When the (001) surface of BaSrGe3 (Cmcm) (10.5 Å film) is calculated with DFT-PBEsol, the calculated energy gap is 0.0 eV.
When the (110) surface of LaBiO2Se (P21/m) (10.3 Å film) is calculated with DFT-r2SCAN, the calculated energy gap is 2.4 eV.
When a tetragonal CaGa2Pt2(100) slab (I4/mmm) (film thickness 6.1 Å) is calculated with DFT-HSE06, the calculated energy gap is 0.0 eV.
We ran DFT-PBEsol on a sheet of TlHCl2 (P21/m) (2 layers) and found that its calculated energy gap is 3.2 eV.
We ran HSE12s on a cubic AuBiTe(001) slab (P213) (film thickness 3.4 Å) and found that its calculated energy gap is 0.7 eV.
We ran DFT-HSE06 on monoclinic AlLi2S4Tl (C2) and found that its calculated energy gap is 3.2 eV.
We ran DFT-r2SCAN on monoclinic CoPdRh2Sc4 (C2/m) and found that its calculated energy gap is 0.0 eV.
We ran DFT-HSE06 on the (001) surface of Ta2Al (I41/amd) (6.5 Å film) and found that its calculated energy gap is 0.0 eV. In experiments on bulk Ta2Al (P42/mnm), the band gap is 0 eV (metallic, no gap).
When Ta3Mo4 (R-3m) is calculated with HISS, the calculated energy gap is 0.0 eV.
We ran HSE06+D3 on monoclinic Mo2SSe2Te (C2/m) and found that its calculated energy gap is 1.1 eV.
When the (11-20) surface of RbAlSbH (R3m) (17.5 Å film) is calculated with DFT-PBEsol, the calculated energy gap is 1.2 eV.
We ran r²SCAN+SOC on an orthorhombic MoN3Ta2(010) slab (Pmc21) (film thickness 8.9 Å) and found that its calculated energy gap is 0.0 eV.
When a tetragonal FeMn2Ni(100) slab (I-4m2) (film thickness 7.0 Å) is calculated with DFT-HSE06, the calculated energy gap is 0.0 eV.
We ran DFT-HSE06 on a monoclinic Li2Na2NpO5(010) slab (Cm) (film thickness 4.5 Å) and found that its calculated energy gap is 3.8 eV.
When a trigonal KNaRbSb(10-10) slab (P-3m1) (film thickness 9.7 Å) is calculated with HISS, the calculated energy gap is 0.5 eV.
When a rhombohedral AuCNb2(11-20) slab (R3m) (film thickness 6.2 Å) is calculated with DFT-HSE06, the calculated energy gap is 0.0 eV.
We ran N12-SX on monoclinic Au2Ba2Sc2Se3Te3 (Pm) and found that its calculated energy gap is 1.1 eV.
We ran DFT-HSE06 on monoclinic Al2O7Si2 (P21/c) and found that its calculated energy gap is 7.1 eV.
When the (001) surface of Zr4TaN4 (I4/m) (9.2 Å film) is calculated with DFT-HSE06, the calculated energy gap is 0.0 eV.
We ran HISS on tetragonal Ca4Mg (P-421c) and found that its calculated energy gap is 0.0 eV.
We ran DD-r²SCANH on tetragonal CaPb2SnTe4 (P4/mmm) and found that its calculated energy gap is 1.1 eV.
We ran DFT-HSE06 on a monoclinic Rb2Te5(001) slab (C2/m) (film thickness 10.2 Å) and found that its calculated energy gap is 1.2 eV.
When a vacancy-ordered double perovskite potassium hexachlorotitanate(111) slab (Fm-3m) (film thickness 16.9 Å) is calculated with DFT-HSE06, the calculated energy gap is 3.6 eV.
When Ca6Sn2O (Fm-3m) is calculated with sX-LDA, the calculated energy gap is 0.3 eV.
We ran DFT-HSE06 on monoclinic MgSSe3Te2Zn5 (Pm) and found that its calculated energy gap is 2.0 eV.
When a monoclinic AgBi2ClS3(010) slab (P21/m) (film thickness 7.9 Å) is calculated with HSE06@PBE, the calculated energy gap is 1.9 eV.
We ran DFT (LDA) on the (110) surface of Ca2ZnO3 (Cmc21) (11.2 Å film) (remark: doubtful: the cells may differ in a second way, such as a distortion that only some of them made, so their differences needn't come from the stated change) and found that its calculated energy gap is 1.9 eV.
We ran HISS on a tetragonal ordered GaAs0.6Sb0.4(100) slab (I-4m2) (film thickness 6.2 Å) and found that its calculated energy gap is 0.7 eV. In the lab, GaAs0.6Sb0.4 (alloy, F-43m) shows a band gap of 0.95 eV (298 K, E0 transition; flash-evaporated films and bulk samples, optical measurement).
When a 2D sheet of orthorhombic ClSSc (Pmmn) (1 monolayer) is calculated with HSE06+D3, the calculated energy gap is 3.2 eV.
We ran TM on the (0001) surface of Ta5Mo2 (R-3m) (13.0 Å film) and found that its calculated energy gap is 0.0 eV.
We ran DFT-HSE06 on the (10-10) surface of La6IrSn2 (P-62m) (22.0 Å film) and found that its calculated energy gap is 0.0 eV.
We ran mBEEF on the (100) surface of ZrV2B2 (I4/mmm) (8.5 Å film) and found that its calculated energy gap is 0.0 eV.